Relaxed structures from a DFT study of the reaction B2H6(g) → BH3* + BH3(g) (dissociative adsorption) at the two atoms of one dimer (bare Ge and bare Ge) on otherwise H-covered Si(001)-2×1, with its top three layers of Ge

They can include metastable forms and reference structures, such as a clean host or a free molecule. Learned potentials proposed many of the starting structures, and made any amorphous part.

A slab (BGe48H49Si64), relaxed in r2SCAN+rVV10 with the first 64 atoms held:
162
Lattice="15.3748 0 0 0 15.3748 0 0 0 25" pbc="T T F"
H 1.922 0.789 6
H 5.766 0.789 6
H 9.609 0.789 6
H 13.453 0.789 6
H 1.922 3.055 6
H 5.766 3.055 6
H 9.609 3.055 6
H 13.453 3.055 6
H 1.922 4.633 6
H 5.766 4.633 6
H 9.609 4.633 6
H 13.453 4.633 6
H 1.922 6.899 6
H 5.766 6.899 6
H 9.609 6.899 6
H 13.453 6.899 6
H 1.922 8.476 6
H 5.766 8.476 6
H 9.609 8.476 6
H 13.453 8.476 6
H 1.922 10.742 6
H 5.766 10.742 6
H 9.609 10.742 6
H 13.453 10.742 6
H 1.922 12.32 6
H 5.766 12.32 6
H 9.609 12.32 6
H 13.453 12.32 6
H 1.922 14.586 6
H 5.766 14.586 6
H 9.609 14.586 6
H 13.453 14.586 6
Si 1.922 1.922 6.968
Si 5.766 1.922 6.968
Si 9.609 1.922 6.968
Si 13.453 1.922 6.968
Si 1.922 5.766 6.968
Si 5.766 5.766 6.968
Si 9.609 5.766 6.968
Si 13.453 5.766 6.968
Si 1.922 9.609 6.968
Si 5.766 9.609 6.968
Si 9.609 9.609 6.968
Si 13.453 9.609 6.968
Si 1.922 13.453 6.968
Si 5.766 13.453 6.968
Si 9.609 13.453 6.968
Si 13.453 13.453 6.968
Si 0 1.922 8.327
Si 3.844 1.922 8.327
Si 7.687 1.922 8.327
Si 11.531 1.922 8.327
Si 0 5.766 8.327
Si 3.844 5.766 8.327
Si 7.687 5.766 8.327
Si 11.531 5.766 8.327
Si 0 9.609 8.327
Si 3.844 9.609 8.327
Si 7.687 9.609 8.327
Si 11.531 9.609 8.327
Si 0 13.453 8.327
Si 3.844 13.453 8.327
Si 7.687 13.453 8.327
Si 11.531 13.453 8.327
Si 3.867 0 9.684
Si 7.663 0 9.686
Si 11.553 0 9.687
Si 15.35 0 9.686
Si 3.869 3.844 9.686
Si 7.655 3.841 9.678
Si 11.56 3.842 9.68
Si 15.352 3.844 9.685
Si 3.873 7.687 9.688
Si 7.667 7.687 9.693
Si 11.551 7.687 9.687
Si 15.351 7.687 9.689
Si 3.869 11.53 9.686
Si 7.655 11.534 9.678
Si 11.56 11.533 9.68
Si 15.352 11.531 9.685
Si 9.606 3.829 10.945
Si 9.606 11.546 10.945
Si 1.921 0 10.972
Si 9.608 0 10.976
Si 1.923 3.845 10.973
Si 1.924 7.687 10.973
Si 9.613 7.687 10.988
Si 1.923 11.53 10.973
Si 5.764 0 11.102
Si 13.451 0 11.106
Si 5.766 3.848 11.107
Si 13.454 3.842 11.104
Si 5.769 7.687 11.115
Si 13.447 7.687 11.106
Si 5.766 11.527 11.107
Si 13.454 11.533 11.104
Ge 1.922 1.922 12.332
Ge 9.607 1.925 12.329
Ge 9.599 5.734 12.315
Ge 1.926 5.766 12.334
Ge 1.926 9.609 12.334
Ge 9.599 9.641 12.315
Ge 9.607 13.449 12.329
Ge 1.922 13.453 12.331
Ge 5.764 1.922 12.54
Ge 13.453 1.923 12.546
Ge 13.461 5.766 12.546
Ge 13.461 9.609 12.546
Ge 5.764 13.453 12.54
Ge 13.453 13.452 12.546
Ge 5.781 5.764 12.557
Ge 5.781 9.611 12.557
Ge 0.088 1.922 13.904
Ge 3.757 1.923 13.902
Ge 7.772 1.925 13.899
Ge 11.44 1.922 13.902
Ge 11.438 5.691 13.895
Ge 0.093 5.766 13.909
Ge 3.762 5.766 13.905
Ge 7.795 5.78 13.922
Ge 0.093 9.608 13.909
Ge 3.762 9.609 13.905
Ge 7.796 9.595 13.922
Ge 11.437 9.685 13.895
Ge 7.772 13.449 13.899
Ge 0.089 13.453 13.904
Ge 3.757 13.453 13.902
Ge 11.441 13.453 13.902
Ge 10.612 7.688 14.924
Ge 0.685 0 15.221
Ge 3.161 0 15.219
Ge 8.365 0 15.213
Ge 10.841 0 15.215
Ge 0.686 3.842 15.223
Ge 3.163 3.844 15.221
Ge 8.35 3.841 15.234
Ge 0.69 7.687 15.226
Ge 3.167 7.687 15.224
Ge 0.686 11.533 15.223
Ge 3.163 11.531 15.221
Ge 8.349 11.534 15.234
Ge 10.82 3.812 15.256
Ge 10.82 11.563 15.257
Ge 8.134 7.687 15.373
H 0.093 0 16.638
H 3.752 0 16.637
H 7.776 -0.001 16.631
H 11.434 0 16.632
H 0.093 3.842 16.639
H 3.752 3.84 16.639
H 0.096 7.687 16.642
H 3.755 7.688 16.641
H 10.893 7.688 16.601
H 0.093 11.532 16.639
H 3.753 11.535 16.639
H 7.762 3.825 16.651
H 11.438 3.83 16.66
H 7.762 11.549 16.651
H 11.439 11.545 16.66
B 9.559 7.687 16.969
H 9.517 6.64 17.545
H 9.515 8.735 17.545

A slab (BGe48H49Si64), relaxed in r2SCAN+rVV10 with the first 64 atoms held:
162
Lattice="15.3748 0 0 0 15.3748 0 0 0 25" pbc="T T F"
H 1.922 0.789 6
H 5.766 0.789 6
H 9.609 0.789 6
H 13.453 0.789 6
H 1.922 3.055 6
H 5.766 3.055 6
H 9.609 3.055 6
H 13.453 3.055 6
H 1.922 4.633 6
H 5.766 4.633 6
H 9.609 4.633 6
H 13.453 4.633 6
H 1.922 6.899 6
H 5.766 6.899 6
H 9.609 6.899 6
H 13.453 6.899 6
H 1.922 8.476 6
H 5.766 8.476 6
H 9.609 8.476 6
H 13.453 8.476 6
H 1.922 10.742 6
H 5.766 10.742 6
H 9.609 10.742 6
H 13.453 10.742 6
H 1.922 12.32 6
H 5.766 12.32 6
H 9.609 12.32 6
H 13.453 12.32 6
H 1.922 14.586 6
H 5.766 14.586 6
H 9.609 14.586 6
H 13.453 14.586 6
Si 1.922 1.922 6.968
Si 5.766 1.922 6.968
Si 9.609 1.922 6.968
Si 13.453 1.922 6.968
Si 1.922 5.766 6.968
Si 5.766 5.766 6.968
Si 9.609 5.766 6.968
Si 13.453 5.766 6.968
Si 1.922 9.609 6.968
Si 5.766 9.609 6.968
Si 9.609 9.609 6.968
Si 13.453 9.609 6.968
Si 1.922 13.453 6.968
Si 5.766 13.453 6.968
Si 9.609 13.453 6.968
Si 13.453 13.453 6.968
Si 0 1.922 8.327
Si 3.844 1.922 8.327
Si 7.687 1.922 8.327
Si 11.531 1.922 8.327
Si 0 5.766 8.327
Si 3.844 5.766 8.327
Si 7.687 5.766 8.327
Si 11.531 5.766 8.327
Si 0 9.609 8.327
Si 3.844 9.609 8.327
Si 7.687 9.609 8.327
Si 11.531 9.609 8.327
Si 0 13.453 8.327
Si 3.844 13.453 8.327
Si 7.687 13.453 8.327
Si 11.531 13.453 8.327
Si 3.869 0 9.686
Si 7.665 0 9.687
Si 11.555 0 9.686
Si 15.352 0 9.684
Si 3.866 3.844 9.685
Si 7.659 3.842 9.68
Si 11.563 3.841 9.678
Si 15.349 3.844 9.686
Si 3.868 7.687 9.689
Si 7.668 7.687 9.688
Si 11.552 7.687 9.693
Si 15.346 7.687 9.688
Si 3.866 11.531 9.685
Si 7.659 11.533 9.68
Si 11.563 11.534 9.678
Si 15.35 11.53 9.686
Si 9.613 3.829 10.946
Si 9.613 11.546 10.946
Si 1.922 0 10.972
Si 9.61 0 10.976
Si 1.921 3.844 10.973
Si 1.92 7.687 10.973
Si 9.606 7.687 10.989
Si 1.921 11.53 10.973
Si 5.768 0 11.106
Si 13.454 0 11.102
Si 5.765 3.842 11.104
Si 13.453 3.848 11.107
Si 5.772 7.687 11.106
Si 13.449 7.687 11.115
Si 5.765 11.533 11.104
Si 13.453 11.527 11.107
Ge 1.922 1.922 12.331
Ge 9.611 1.925 12.329
Ge 9.62 5.734 12.316
Ge 1.918 5.766 12.333
Ge 1.918 9.609 12.334
Ge 9.619 9.641 12.316
Ge 9.612 13.449 12.329
Ge 1.922 13.453 12.331
Ge 5.765 1.923 12.546
Ge 13.455 1.922 12.54
Ge 5.758 5.765 12.545
Ge 5.758 9.61 12.545
Ge 5.765 13.452 12.546
Ge 13.455 13.452 12.54
Ge 13.437 5.764 12.558
Ge 13.437 9.611 12.557
Ge 0.087 1.922 13.902
Ge 3.755 1.922 13.904
Ge 7.778 1.922 13.902
Ge 11.447 1.925 13.899
Ge 7.781 5.69 13.895
Ge 0.082 5.766 13.905
Ge 3.751 5.766 13.908
Ge 11.423 5.78 13.922
Ge 0.082 9.608 13.905
Ge 3.751 9.609 13.908
Ge 11.423 9.595 13.922
Ge 7.78 9.685 13.895
Ge 11.447 13.45 13.899
Ge 0.087 13.452 13.902
Ge 3.755 13.453 13.904
Ge 7.778 13.453 13.902
Ge 8.603 7.687 14.925
Ge 0.683 0 15.219
Ge 3.159 0 15.221
Ge 8.377 0 15.215
Ge 10.853 0 15.213
Ge 0.681 3.844 15.221
Ge 3.157 3.842 15.223
Ge 10.869 3.841 15.234
Ge 0.679 7.687 15.224
Ge 3.155 7.687 15.226
Ge 0.681 11.53 15.221
Ge 3.158 11.533 15.223
Ge 10.869 11.534 15.234
Ge 8.398 3.812 15.257
Ge 8.398 11.562 15.257
Ge 11.08 7.688 15.371
H 0.092 0 16.637
H 3.751 0 16.637
H 7.785 0 16.632
H 11.443 0 16.631
H 0.092 3.839 16.639
H 3.751 3.843 16.639
H 0.09 7.687 16.641
H 3.751 7.688 16.641
H 8.325 7.687 16.601
H 0.092 11.534 16.639
H 3.751 11.533 16.639
H 7.78 3.829 16.66
H 11.456 3.825 16.652
H 7.779 11.545 16.66
H 11.456 11.55 16.652
B 9.661 7.688 16.971
H 9.703 6.64 17.546
H 9.702 8.735 17.546

A slab (Ge48H46Si64), relaxed in r2SCAN+rVV10 with the first 64 atoms held:
158
Lattice="15.3748 0 0 0 15.3748 0 0 0 27.5" pbc="T T F"
H 1.922 0.789 6
H 5.766 0.789 6
H 9.609 0.789 6
H 13.453 0.789 6
H 1.922 3.055 6
H 5.766 3.055 6
H 9.609 3.055 6
H 13.453 3.055 6
H 1.922 4.633 6
H 5.766 4.633 6
H 9.609 4.633 6
H 13.453 4.633 6
H 1.922 6.899 6
H 5.766 6.899 6
H 9.609 6.899 6
H 13.453 6.899 6
H 1.922 8.476 6
H 5.766 8.476 6
H 9.609 8.476 6
H 13.453 8.476 6
H 1.922 10.742 6
H 5.766 10.742 6
H 9.609 10.742 6
H 13.453 10.742 6
H 1.922 12.32 6
H 5.766 12.32 6
H 9.609 12.32 6
H 13.453 12.32 6
H 1.922 14.586 6
H 5.766 14.586 6
H 9.609 14.586 6
H 13.453 14.586 6
Si 1.922 1.922 6.968
Si 5.766 1.922 6.968
Si 9.609 1.922 6.968
Si 13.453 1.922 6.968
Si 1.922 5.766 6.968
Si 5.766 5.766 6.968
Si 9.609 5.766 6.968
Si 13.453 5.766 6.968
Si 1.922 9.609 6.968
Si 5.766 9.609 6.968
Si 9.609 9.609 6.968
Si 13.453 9.609 6.968
Si 1.922 13.453 6.968
Si 5.766 13.453 6.968
Si 9.609 13.453 6.968
Si 13.453 13.453 6.968
Si 0 1.922 8.327
Si 3.844 1.922 8.327
Si 7.687 1.922 8.327
Si 11.531 1.922 8.327
Si 0 5.766 8.327
Si 3.844 5.766 8.327
Si 7.687 5.766 8.327
Si 11.531 5.766 8.327
Si 0 9.609 8.327
Si 3.844 9.609 8.327
Si 7.687 9.609 8.327
Si 11.531 9.609 8.327
Si 0 13.453 8.327
Si 3.844 13.453 8.327
Si 7.687 13.453 8.327
Si 11.531 13.453 8.327
Si 3.87 0 9.686
Si 7.665 0 9.685
Si 11.558 0 9.684
Si 15.353 0 9.683
Si 3.866 3.844 9.685
Si 7.663 3.844 9.685
Si 11.557 3.845 9.686
Si 15.347 3.845 9.687
Si 3.864 7.687 9.683
Si 7.663 7.687 9.68
Si 11.561 7.687 9.688
Si 15.349 7.687 9.684
Si 3.866 11.531 9.685
Si 7.663 11.53 9.685
Si 11.557 11.529 9.686
Si 15.347 11.53 9.687
Si 1.923 0 10.972
Si 9.612 0 10.97
Si 1.92 3.843 10.971
Si 9.608 3.838 10.972
Si 1.92 7.687 10.971
Si 9.605 7.687 10.967
Si 1.92 11.531 10.971
Si 9.608 11.537 10.972
Si 5.769 0 11.106
Si 13.458 0 11.1
Si 5.765 3.839 11.102
Si 13.451 3.85 11.111
Si 5.767 7.687 11.093
Si 13.459 7.687 11.111
Si 5.765 11.536 11.102
Si 13.451 11.524 11.111
Ge 1.923 1.922 12.331
Ge 9.614 1.919 12.332
Ge 1.921 5.765 12.33
Ge 9.649 5.769 12.332
Ge 1.921 9.609 12.33
Ge 9.648 9.605 12.332
Ge 1.923 13.453 12.331
Ge 9.614 13.456 12.332
Ge 5.768 1.922 12.547
Ge 13.456 1.921 12.538
Ge 5.756 5.77 12.531
Ge 5.756 9.605 12.531
Ge 5.768 13.453 12.547
Ge 13.456 13.454 12.538
Ge 13.436 5.77 12.558
Ge 13.436 9.605 12.557
Ge 0.088 1.922 13.902
Ge 3.757 1.921 13.903
Ge 7.78 1.923 13.904
Ge 11.451 1.928 13.899
Ge 7.76 5.735 13.902
Ge 0.084 5.767 13.899
Ge 3.755 5.765 13.903
Ge 0.085 9.607 13.899
Ge 3.755 9.61 13.903
Ge 7.76 9.64 13.902
Ge 11.451 13.447 13.899
Ge 0.088 13.452 13.902
Ge 3.757 13.454 13.903
Ge 7.78 13.452 13.904
Ge 11.446 5.873 13.958
Ge 11.446 9.503 13.958
Ge 8.781 7.687 14.846
Ge 0.684 0 15.219
Ge 3.16 0 15.221
Ge 8.381 0 15.222
Ge 10.858 0 15.216
Ge 0.683 3.846 15.218
Ge 3.16 3.842 15.22
Ge 8.417 3.833 15.224
Ge 10.892 3.876 15.197
Ge 0.684 7.687 15.218
Ge 3.161 7.688 15.22
Ge 0.683 11.528 15.218
Ge 3.16 11.533 15.22
Ge 8.417 11.542 15.224
Ge 10.893 11.499 15.197
Ge 11.148 7.688 15.637
H 0.094 -0.001 16.637
H 3.753 0 16.637
H 7.789 0 16.639
H 11.446 0 16.635
H 0.095 3.844 16.637
H 3.755 3.846 16.636
H 11.446 3.839 16.63
H 7.8 3.855 16.63
H 0.099 7.687 16.638
H 3.751 7.688 16.638
H 0.095 11.53 16.637
H 3.754 11.53 16.636
H 7.801 11.519 16.63
H 11.446 11.536 16.63

A slab (B2Ge48H52Si64), relaxed in r2SCAN+rVV10 with the first 64 atoms held:
166
Lattice="15.3748 0 0 0 15.3748 0 0 0 27.5" pbc="T T F"
H 1.922 0.789 6
H 5.766 0.789 6
H 9.609 0.789 6
H 13.453 0.789 6
H 1.922 3.055 6
H 5.766 3.055 6
H 9.609 3.055 6
H 13.453 3.055 6
H 1.922 4.633 6
H 5.766 4.633 6
H 9.609 4.633 6
H 13.453 4.633 6
H 1.922 6.899 6
H 5.766 6.899 6
H 9.609 6.899 6
H 13.453 6.899 6
H 1.922 8.476 6
H 5.766 8.476 6
H 9.609 8.476 6
H 13.453 8.476 6
H 1.922 10.742 6
H 5.766 10.742 6
H 9.609 10.742 6
H 13.453 10.742 6
H 1.922 12.32 6
H 5.766 12.32 6
H 9.609 12.32 6
H 13.453 12.32 6
H 1.922 14.586 6
H 5.766 14.586 6
H 9.609 14.586 6
H 13.453 14.586 6
Si 1.922 1.922 6.968
Si 5.766 1.922 6.968
Si 9.609 1.922 6.968
Si 13.453 1.922 6.968
Si 1.922 5.766 6.968
Si 5.766 5.766 6.968
Si 9.609 5.766 6.968
Si 13.453 5.766 6.968
Si 1.922 9.609 6.968
Si 5.766 9.609 6.968
Si 9.609 9.609 6.968
Si 13.453 9.609 6.968
Si 1.922 13.453 6.968
Si 5.766 13.453 6.968
Si 9.609 13.453 6.968
Si 13.453 13.453 6.968
Si 0 1.922 8.327
Si 3.844 1.922 8.327
Si 7.687 1.922 8.327
Si 11.531 1.922 8.327
Si 0 5.766 8.327
Si 3.844 5.766 8.327
Si 7.687 5.766 8.327
Si 11.531 5.766 8.327
Si 0 9.609 8.327
Si 3.844 9.609 8.327
Si 7.687 9.609 8.327
Si 11.531 9.609 8.327
Si 0 13.453 8.327
Si 3.844 13.453 8.327
Si 7.687 13.453 8.327
Si 11.531 13.453 8.327
Si 3.869 0 9.686
Si 7.665 0 9.686
Si 11.557 0 9.684
Si 15.353 0 9.684
Si 3.867 3.844 9.685
Si 7.664 3.845 9.688
Si 11.555 3.844 9.685
Si 15.347 3.845 9.686
Si 3.863 7.687 9.684
Si 7.663 7.687 9.68
Si 11.559 7.687 9.686
Si 15.349 7.687 9.684
Si 3.867 11.531 9.685
Si 7.664 11.53 9.688
Si 11.557 11.532 9.683
Si 15.348 11.53 9.686
Si 1.923 0 10.973
Si 9.611 -0.001 10.971
Si 1.921 3.843 10.971
Si 9.61 3.841 10.976
Si 1.92 7.688 10.972
Si 9.605 7.688 10.965
Si 1.921 11.532 10.97
Si 9.613 11.536 10.972
Si 5.768 -0.001 11.106
Si 13.456 0 11.101
Si 5.765 3.841 11.106
Si 13.449 3.847 11.105
Si 5.765 7.688 11.095
Si 13.457 7.687 11.107
Si 5.765 11.532 11.106
Si 13.45 11.527 11.105
Ge 1.922 1.922 12.332
Ge 9.615 1.919 12.332
Ge 1.918 5.765 12.331
Ge 9.645 5.773 12.335
Ge 1.919 9.611 12.331
Ge 9.648 9.606 12.328
Ge 1.922 13.453 12.332
Ge 9.613 13.455 12.334
Ge 5.767 1.921 12.547
Ge 13.453 1.921 12.538
Ge 5.753 5.774 12.538
Ge 13.427 5.765 12.547
Ge 5.755 9.601 12.539
Ge 13.428 9.609 12.546
Ge 5.768 13.451 12.549
Ge 13.453 13.453 12.537
Ge 0.086 1.922 13.902
Ge 3.756 1.921 13.904
Ge 7.78 1.919 13.902
Ge 11.45 1.93 13.903
Ge 7.765 5.736 13.899
Ge 0.072 5.76 13.889
Ge 3.748 5.769 13.91
Ge 0.073 9.614 13.888
Ge 3.75 9.608 13.91
Ge 7.773 9.635 13.888
Ge 7.78 13.448 13.908
Ge 11.45 13.444 13.902
Ge 0.085 13.452 13.9
Ge 3.756 13.453 13.904
Ge 11.446 5.881 13.956
Ge 11.447 9.493 13.952
Ge 8.763 7.689 14.901
Ge 0.681 -0.001 15.218
Ge 3.158 0 15.221
Ge 10.859 -0.001 15.218
Ge 0.678 3.848 15.217
Ge 3.156 3.842 15.222
Ge 8.414 3.832 15.219
Ge 10.89 3.883 15.194
Ge 0.649 7.687 15.202
Ge 3.118 7.69 15.218
Ge 0.677 11.526 15.216
Ge 3.155 11.533 15.222
Ge 8.415 11.531 15.222
Ge 10.892 11.491 15.192
Ge 8.381 15.373 15.223
Ge 11.17 7.688 15.643
H 0.091 -0.001 16.636
H 3.75 0 16.639
H 7.788 0.002 16.64
H 11.444 0 16.638
H 0.09 3.847 16.636
H 3.752 3.847 16.64
H 7.793 3.847 16.625
H 11.439 3.844 16.629
H 0.067 7.687 16.623
H 0.088 11.527 16.634
H 3.747 11.531 16.64
H 7.798 11.5 16.629
H 11.445 11.529 16.626
H 3.662 7.69 16.652
H 6.044 8.572 16.708
H 6.268 6.542 16.85
H 7.937 7.74 16.902
B 6.749 7.722 17.14
B 6.187 6.429 18.171
H 6.624 7.65 18.441
H 5.035 6.379 18.456
H 6.98 5.634 18.553

A slab (B2Ge48H52Si64), relaxed in r2SCAN+rVV10 with the first 64 atoms held:
166
Lattice="15.3748 0 0 0 15.3748 0 0 0 27.5" pbc="T T F"
H 1.922 0.789 6
H 5.766 0.789 6
H 9.609 0.789 6
H 13.453 0.789 6
H 1.922 3.055 6
H 5.766 3.055 6
H 9.609 3.055 6
H 13.453 3.055 6
H 1.922 4.633 6
H 5.766 4.633 6
H 9.609 4.633 6
H 13.453 4.633 6
H 1.922 6.899 6
H 5.766 6.899 6
H 9.609 6.899 6
H 13.453 6.899 6
H 1.922 8.476 6
H 5.766 8.476 6
H 9.609 8.476 6
H 13.453 8.476 6
H 1.922 10.742 6
H 5.766 10.742 6
H 9.609 10.742 6
H 13.453 10.742 6
H 1.922 12.32 6
H 5.766 12.32 6
H 9.609 12.32 6
H 13.453 12.32 6
H 1.922 14.586 6
H 5.766 14.586 6
H 9.609 14.586 6
H 13.453 14.586 6
Si 1.922 1.922 6.968
Si 5.766 1.922 6.968
Si 9.609 1.922 6.968
Si 13.453 1.922 6.968
Si 1.922 5.766 6.968
Si 5.766 5.766 6.968
Si 9.609 5.766 6.968
Si 13.453 5.766 6.968
Si 1.922 9.609 6.968
Si 5.766 9.609 6.968
Si 9.609 9.609 6.968
Si 13.453 9.609 6.968
Si 1.922 13.453 6.968
Si 5.766 13.453 6.968
Si 9.609 13.453 6.968
Si 13.453 13.453 6.968
Si 0 1.922 8.327
Si 3.844 1.922 8.327
Si 7.687 1.922 8.327
Si 11.531 1.922 8.327
Si 0 5.766 8.327
Si 3.844 5.766 8.327
Si 7.687 5.766 8.327
Si 11.531 5.766 8.327
Si 0 9.609 8.327
Si 3.844 9.609 8.327
Si 7.687 9.609 8.327
Si 11.531 9.609 8.327
Si 0 13.453 8.327
Si 3.844 13.453 8.327
Si 7.687 13.453 8.327
Si 11.531 13.453 8.327
Si 3.87 0 9.687
Si 7.665 0 9.686
Si 11.557 0 9.684
Si 15.353 0 9.683
Si 3.867 3.844 9.685
Si 7.665 3.845 9.687
Si 11.554 3.844 9.685
Si 15.346 3.844 9.685
Si 3.864 7.687 9.684
Si 7.663 7.688 9.68
Si 11.557 7.687 9.687
Si 15.348 7.688 9.684
Si 3.868 11.531 9.685
Si 7.665 11.53 9.688
Si 11.556 11.531 9.684
Si 15.348 11.53 9.685
Si 1.923 0 10.972
Si 9.611 0 10.972
Si 1.92 3.841 10.968
Si 9.61 3.842 10.977
Si 1.92 7.688 10.971
Si 9.604 7.687 10.968
Si 1.921 11.531 10.97
Si 9.612 11.534 10.974
Si 5.769 -0.001 11.107
Si 13.456 0 11.1
Si 5.767 3.84 11.104
Si 13.449 3.847 11.105
Si 5.766 7.688 11.095
Si 13.457 7.687 11.106
Si 5.766 11.533 11.105
Si 13.451 11.527 11.105
Ge 1.922 1.921 12.331
Ge 9.614 1.92 12.333
Ge 1.915 5.763 12.326
Ge 9.642 5.772 12.338
Ge 1.921 9.611 12.331
Ge 9.645 9.605 12.334
Ge 1.922 13.452 12.331
Ge 9.614 13.455 12.333
Ge 5.769 1.922 12.548
Ge 13.453 1.921 12.536
Ge 5.758 5.772 12.535
Ge 13.426 5.765 12.546
Ge 5.756 9.602 12.538
Ge 13.429 9.609 12.545
Ge 5.769 13.452 12.549
Ge 13.453 13.454 12.536
Ge 0.085 1.921 13.899
Ge 3.757 1.92 13.903
Ge 7.781 1.923 13.906
Ge 11.45 1.931 13.902
Ge 7.764 5.737 13.906
Ge 0.072 5.76 13.887
Ge 3.75 5.76 13.898
Ge 0.074 9.614 13.888
Ge 3.753 9.612 13.91
Ge 7.768 9.638 13.898
Ge 11.451 13.445 13.901
Ge 0.085 13.452 13.899
Ge 3.756 13.452 13.903
Ge 7.781 13.45 13.908
Ge 11.447 5.882 13.954
Ge 11.449 9.492 13.952
Ge 8.758 7.69 14.906
Ge 0.681 -0.001 15.217
Ge 3.158 -0.001 15.22
Ge 8.383 0 15.223
Ge 10.861 0 15.217
Ge 0.677 3.847 15.215
Ge 3.154 3.841 15.219
Ge 8.417 3.834 15.227
Ge 10.894 3.884 15.193
Ge 0.651 7.686 15.201
Ge 3.123 7.682 15.199
Ge 0.676 11.527 15.215
Ge 3.152 11.535 15.224
Ge 8.419 11.537 15.225
Ge 10.895 11.491 15.191
Ge 11.168 7.688 15.64
H 0.091 -0.001 16.635
H 3.75 -0.001 16.637
H 7.791 0 16.64
H 11.447 0 16.636
H 0.089 3.847 16.634
H 7.802 3.849 16.635
H 11.447 3.843 16.627
H 3.747 3.85 16.636
H 0.08 7.685 16.626
H 3.677 7.664 16.634
H 0.086 11.528 16.633
H 3.74 11.539 16.643
H 7.808 11.512 16.635
H 11.449 11.531 16.624
H 7.963 7.819 16.821
H 5.96 7.501 17.092
H 5.718 9.539 17.19
B 7.136 7.492 17.646
B 5.784 8.566 17.867
H 7.301 6.492 18.26
H 6.988 8.509 18.438
H 4.98 8.303 18.7

A slab (B2Ge48H52Si64), relaxed in r2SCAN+rVV10 with the first 64 atoms held:
166
Lattice="15.3748 0 0 0 15.3748 0 0 0 27.5" pbc="T T F"
H 1.922 0.789 6
H 5.766 0.789 6
H 9.609 0.789 6
H 13.453 0.789 6
H 1.922 3.055 6
H 5.766 3.055 6
H 9.609 3.055 6
H 13.453 3.055 6
H 1.922 4.633 6
H 5.766 4.633 6
H 9.609 4.633 6
H 13.453 4.633 6
H 1.922 6.899 6
H 5.766 6.899 6
H 9.609 6.899 6
H 13.453 6.899 6
H 1.922 8.476 6
H 5.766 8.476 6
H 9.609 8.476 6
H 13.453 8.476 6
H 1.922 10.742 6
H 5.766 10.742 6
H 9.609 10.742 6
H 13.453 10.742 6
H 1.922 12.32 6
H 5.766 12.32 6
H 9.609 12.32 6
H 13.453 12.32 6
H 1.922 14.586 6
H 5.766 14.586 6
H 9.609 14.586 6
H 13.453 14.586 6
Si 1.922 1.922 6.968
Si 5.766 1.922 6.968
Si 9.609 1.922 6.968
Si 13.453 1.922 6.968
Si 1.922 5.766 6.968
Si 5.766 5.766 6.968
Si 9.609 5.766 6.968
Si 13.453 5.766 6.968
Si 1.922 9.609 6.968
Si 5.766 9.609 6.968
Si 9.609 9.609 6.968
Si 13.453 9.609 6.968
Si 1.922 13.453 6.968
Si 5.766 13.453 6.968
Si 9.609 13.453 6.968
Si 13.453 13.453 6.968
Si 0 1.922 8.327
Si 3.844 1.922 8.327
Si 7.687 1.922 8.327
Si 11.531 1.922 8.327
Si 0 5.766 8.327
Si 3.844 5.766 8.327
Si 7.687 5.766 8.327
Si 11.531 5.766 8.327
Si 0 9.609 8.327
Si 3.844 9.609 8.327
Si 7.687 9.609 8.327
Si 11.531 9.609 8.327
Si 0 13.453 8.327
Si 3.844 13.453 8.327
Si 7.687 13.453 8.327
Si 11.531 13.453 8.327
Si 3.869 0 9.686
Si 7.665 0 9.685
Si 11.559 0.001 9.683
Si 15.353 0 9.683
Si 3.865 3.843 9.684
Si 7.665 3.845 9.687
Si 11.558 3.843 9.684
Si 15.346 3.845 9.687
Si 3.863 7.688 9.683
Si 7.663 7.688 9.68
Si 11.559 7.688 9.687
Si 15.348 7.688 9.685
Si 3.866 11.531 9.685
Si 7.665 11.529 9.688
Si 11.557 11.53 9.685
Si 15.347 11.529 9.688
Si 1.923 -0.001 10.972
Si 9.612 0.003 10.968
Si 1.919 3.843 10.971
Si 9.613 3.839 10.971
Si 1.919 7.687 10.972
Si 9.605 7.689 10.966
Si 1.921 11.529 10.973
Si 9.611 11.533 10.975
Si 5.768 0.001 11.104
Si 13.457 0 11.101
Si 5.764 3.839 11.101
Si 13.449 3.851 11.11
Si 5.765 7.689 11.093
Si 13.457 7.688 11.11
Si 5.765 11.533 11.103
Si 13.45 11.523 11.111
Ge 1.921 1.921 12.331
Ge 9.613 1.921 12.333
Ge 1.917 5.764 12.33
Ge 9.65 5.769 12.327
Ge 1.92 9.608 12.334
Ge 9.646 9.604 12.337
Ge 1.923 13.452 12.332
Ge 9.618 13.458 12.328
Ge 5.767 1.922 12.546
Ge 13.453 1.922 12.538
Ge 5.75 5.771 12.528
Ge 5.753 9.604 12.535
Ge 5.766 13.453 12.544
Ge 13.456 13.453 12.537
Ge 13.427 5.77 12.556
Ge 13.429 9.605 12.558
Ge 0.086 1.921 13.901
Ge 3.756 1.92 13.901
Ge 7.778 1.926 13.906
Ge 11.449 1.932 13.902
Ge 7.767 5.732 13.874
Ge 0.077 5.764 13.895
Ge 3.751 5.764 13.903
Ge 0.079 9.608 13.897
Ge 3.753 9.606 13.911
Ge 7.763 9.641 13.896
Ge 11.452 13.449 13.9
Ge 0.087 13.451 13.902
Ge 3.757 13.452 13.904
Ge 7.781 13.461 13.893
Ge 11.441 5.884 13.961
Ge 11.442 9.49 13.963
Ge 8.74 7.679 14.894
Ge 0.682 -0.001 15.218
Ge 3.159 -0.001 15.22
Ge 8.381 0.002 15.22
Ge 10.858 0.002 15.217
Ge 0.679 3.846 15.216
Ge 3.156 3.841 15.219
Ge 8.411 3.843 15.219
Ge 10.887 3.883 15.195
Ge 0.67 7.684 15.214
Ge 3.145 7.682 15.221
Ge 0.681 11.526 15.218
Ge 3.159 11.532 15.223
Ge 10.893 11.496 15.192
Ge 8.417 11.552 15.209
Ge 11.143 7.685 15.657
H 0.093 -0.001 16.636
H 3.752 0.001 16.637
H 11.443 0 16.637
H 0.092 3.843 16.635
H 3.75 3.844 16.636
H 11.437 3.843 16.63
H 7.789 3.877 16.624
H 0.085 7.683 16.634
H 3.727 7.673 16.643
H 0.093 11.53 16.637
H 3.753 11.53 16.64
H 11.437 11.539 16.629
H 7.8 11.558 16.618
H 7.786 15.368 16.637
H 7.521 7.459 16.709
H 6.072 8.943 16.825
B 7.026 8.405 17.283
H 7.952 9.283 17.555
H 6.786 8.017 18.51
B 7.743 8.883 18.799
H 8.699 8.296 19.183
H 7.256 9.789 19.394
